| Compound | Space group | Method | Result |
|---|---|---|---|
| Sr2Zn3In | Cm | r2SCAN | G-modulus 22.9 GPa; elastic modulus 57.2 GPa; transverse contraction ratio 0.25; volumetric mass density 5.33 g cm⁻³; incompressibility K 36.6 GPa; universal anisotropy index A^U 0.34 |
| orthorhombic Ag₂Au₄Sn | Cmmm | r2SCAN | ΔEf 0.02 eV per atom |
| trigonal PdZrF₆ | P-31c | r2SCAN shifted to the HSE06 gap | photon energy hν at the 1 per micron onset of direct absorption 4.36 eV; calculated offset of the absorption onset above the band gap 0.01 eV; photon energy hν at the 10 per micron onset of direct absorption 4.45 eV; linear absorption coefficient (direct transitions, 589 nm) 0.00 per μm; ideal PCE at 0.5 μm absorber thickness (direct transitions only) 0.0 % |
| hexagonal La₃NiFeS₇ | P6₃ | r2SCAN | energy separation to the next valence band of the same spin 0.01 eV |